Computed values

NiAu4Cu5 intermetallic [P4/mmm]
functional: hybrid DFT (HSE06)
remark: doubtful: it includes the strain energy of another functional's geometry
E_form: -0.02 eV atom⁻¹

Ag4CdGe2S7 [Cc]
functional: optB86b-vdW
remark: doubtful: it includes the strain energy of another functional's geometry
E_form: -0.35 eV atom⁻¹

W2O3I4 [C2/m]
functional: rev-vdW-DF2
E_form: -1.32 eV atom⁻¹

LiCu3AgZn4 intermetallic [Imm2]
functional: SevenNet-0 (machine-learned potential)
E_form: -0.09 eV atom⁻¹

gallium tin antimonide GaSn2Sb [I-42d]
functional: hybrid DFT (HSE06)
remark: doubtful: it includes the strain energy of another functional's geometry
E_form: -0.03 eV atom⁻¹

V2MoFe intermetallic [Pmma]
functional: PET-OMat-S (machine-learned potential)
E_form: -0.11 eV atom⁻¹

zirconium boride Zr2B [C2/m]
functional: hybrid DFT (HSE06)
E_form: -0.51 eV atom⁻¹

rubidium bismuth bromide RbBi2Br7 [P-1]
functional: hybrid DFT (HSE06)
remark: doubtful: it includes the strain energy of another functional's geometry
E_form: -1.08 eV atom⁻¹

hafnium titanium zirconium oxide HfTi2ZrO8 [I-4]
functional: revTPSS
remark: doubtful: it includes the strain energy of another functional's geometry
E_form: -3.25 eV atom⁻¹

cesium potassium cadmium arsenide Cs2K2CdAs2 [R-3m]
functional: DFT (r2SCAN)
E_form: -0.55 eV atom⁻¹

B3AlNP3 [Amm2]
functional: MACE-MPA-0 (machine-learned potential)
E_form: -0.42 eV atom⁻¹

Mo5S6Se4 [Cm], sheet, 1 layer
functional: PET-MAD-S 1.6+D3(BJ) (machine-learned potential)
E_form: -0.86 eV atom⁻¹

tin silicide Sn5Si [Cmc21]
functional: hybrid DFT (HSE06)
E_form: 0.15 eV atom⁻¹

Co3Si2Ge [P-3m1]
functional: PET-OMat-S (machine-learned potential)
E_form: -0.26 eV atom⁻¹

Li2La4AgAuO4Se4 [I-42m]
functional: DFT-PBEsol
E_form: -2.26 eV atom⁻¹

bismuth scandium oxide BiScO3 [R3c]
functional: DFT (LDA)
remark: doubtful: it includes the strain energy of another functional's geometry
E_form: -2.58 eV atom⁻¹